First-principles data

La2FeAlO6 (R-3, No. 148) was studied in PET-OMat-S (machine-learned potential), where its volume equals 11.5 Å³ per atom.

Within r2SCAN+D3(BJ), ordered Sn0.5Ge0.5Se2 (P-3m1, No. 164) is found to have a volume of 24.5 Å³ per atom.